Computed values

When TiGeO4 (P2/c) is calculated with DFT (r2SCAN), the static dielectric constant is 32.0.
When BiB3O6 (C2) is calculated with r2SCAN+rVV10, the static dielectric constant is 34.1. In the lab, BiB3O6 (C2) shows a static permittivity of 13.8 (α, single crystal, 298 K, eps33 component, constant stress, impedance method).
When elpasolite Cs2NaBiF6 (Fm-3m) is calculated with hybrid DFT (HSE06), the static dielectric constant is 10.1.
When Rb2Ca2Si3O9 (Pc) is calculated with DFT (r2SCAN), the static dielectric constant is 6.7.
We ran r2SCAN+rVV10 on K4PtTe2 (R-3m) and found that its static dielectric constant is 6.9.
We ran r2SCAN+rVV10 on GaAlF6 (R-3) and found that its static dielectric constant is 5.4.
When KGeI3 (Cc) is calculated with r2SCAN+rVV10, the static dielectric constant is 16.0.
When NaZnP (P213) is calculated with r2SCAN+rVV10, the static dielectric constant is 12.5.
We ran r2SCAN+rVV10 on KGe3P3 (Pmc2_1) and found that its static dielectric constant is 9.1.
We ran r2SCAN+rVV10 on RbPd2Se3 (P-3m1) and found that its static dielectric constant is 12.9.
When K2BeSe2 (Ibam) is calculated with r2SCAN+rVV10, the static dielectric constant is 7.1.
When RbKPdTe2 (Imm2) is calculated with r2SCAN+rVV10, the static dielectric constant is 10.0.
We ran r2SCAN+D4 on GeO(SO4) (C2/c) and found that its static dielectric constant is 11.9.
When Na2Ni3S4 (Fddd) is calculated with DFT (r2SCAN), the static dielectric constant is 17.3.
We ran hybrid DFT (HSE06) on Na2TiTeO6 (R3) and found that its static dielectric constant is 10.3.
When PdP4S5 (Cm) is calculated with r2SCAN+rVV10, the static dielectric constant is 8.4.